{"compound": "ordered Zr0.5Ti1.5NS", "space_group": "P3m1", "method": "SevenNet-0 (machine-learned potential)", "polycrystalline shear modulus in the Voigt-Reuss-Hill approximation [GPa]": 84.04, "E_Hill [GPa]": 217.8, "elastic constant C11 [GPa]": 251.9, "elastic constant C12 [GPa]": 106.3, "elastic constant C13 [GPa]": 149.3, "elastic constant C33 [GPa]": 317.3}
{"compound": "CoSrO6I", "space_group": "P312", "method": "SevenNet-l3i5 (machine-learned potential)", "polycrystalline shear modulus in the Voigt-Reuss-Hill approximation [GPa]": 35.42, "E_Hill [GPa]": 89.63, "elastic constant C11 [GPa]": 128.9, "elastic constant C12 [GPa]": 44.17, "elastic constant C13 [GPa]": 34.06, "elastic constant C33 [GPa]": 97.48}
{"compound": "Ga3AuPd2Mg3", "space_group": "P-62m", "method": "PET-OMat-S (machine-learned potential)", "polycrystalline shear modulus in the Voigt-Reuss-Hill approximation [GPa]": 32.28, "E_Hill [GPa]": 85.28, "elastic constant C11 [GPa]": 145.2, "elastic constant C12 [GPa]": 64.24, "elastic constant C13 [GPa]": 65.33, "elastic constant C33 [GPa]": 77.48}
{"compound": "Ni2PtW", "space_group": "I-4m2", "method": "MACE-MPA-0 (machine-learned potential)", "polycrystalline shear modulus in the Voigt-Reuss-Hill approximation [GPa]": 102.3, "E_Hill [GPa]": 273.0, "elastic constant C11 [GPa]": 339.8, "elastic constant C12 [GPa]": 238.7, "elastic constant C13 [GPa]": 218.5, "elastic constant C33 [GPa]": 445.3}
{"compound": "NbHfTi2C4", "space_group": "P4mm", "method": "PET-MAD-S 1.6 (machine-learned potential)", "polycrystalline shear modulus in the Voigt-Reuss-Hill approximation [GPa]": 181.2, "E_Hill [GPa]": 435.3, "elastic constant C11 [GPa]": 483.9, "elastic constant C12 [GPa]": 153.1, "elastic constant C13 [GPa]": 92.34, "elastic constant C33 [GPa]": 541.8}
{"compound": "K4HClBr2", "space_group": "P2/m", "method": "PET-MAD-S 1.6 (machine-learned potential)", "polycrystalline shear modulus in the Voigt-Reuss-Hill approximation [GPa]": 9.91, "E_Hill [GPa]": 24.47, "ν (Hill average)": 0.234, "longitudinal sound velocity vl (polycrystalline) [km s⁻¹]": 3.526, "polycrystalline transverse sound velocity [km s⁻¹]": 2.078, "Debye temperature from elastic constants [K]": 216.2}
{"compound": "ZrBaF6", "space_group": "Fm-3m", "method": "DFT-LDA", "polycrystalline shear modulus in the Voigt-Reuss-Hill approximation [GPa]": 16.18, "E_Hill [GPa]": 43.93, "elastic constant C11 [GPa]": 135.4, "elastic constant C12 [GPa]": 9.64, "elastic constant C44 [GPa]": 3.25}
{"compound": "B2PN", "space_group": "I-42d", "method": "PET-OMAD-S (machine-learned potential)", "polycrystalline shear modulus in the Voigt-Reuss-Hill approximation [GPa]": 205.3, "E_Hill [GPa]": 475.8, "elastic constant C11 [GPa]": 471.9, "elastic constant C12 [GPa]": 119.8, "elastic constant C13 [GPa]": 116.4, "elastic constant C33 [GPa]": 443.8}